DFT results

With DFT (PBEsol), we obtain for PbGe7 in P3m1, no. 156 a bulk modulus of 58 GPa.
With hybrid DFT (HSE06), we obtain for FeTi5 in P4/mmm, no. 123 a bulk modulus of 138 GPa.
Calculations on GaGeBi in R-3m with DFT (LDA) yield a bulk modulus of 51 GPa.
With DFT (PBEsol), we obtain for Ni2TiCoN in P4/mmm, no. 123 (remark: doubtful) a bulk modulus of 232 GPa.
With PET-OMAD-S (machine-learned potential), we obtain for CdSnPAs in R3m a bulk modulus of 53 GPa.
Calculations on Mg4Au4GaHg3 in P-43m with DFT (PBEsol) yield a bulk modulus of 72 GPa.
With PET-OMAD-S (machine-learned potential), we obtain for TaV2TiC4 in Pmm2, no. 25 a bulk modulus of 281 GPa.
With HISS, we obtain for Zn3Pt2Sc in P6/mmm, no. 191 a bulk modulus of 144 GPa.